First-principles data

DFT (r2SCAN) run on (11-20)-oriented CaAuP surface in #194, 6.3 Å thick film finished: mean nearest-neighbour (NN) spacing = 2.591 Å, slab thickness d between the centres of the outermost atoms = 4.667 Å, smallest interatomic separation = 2.402 Å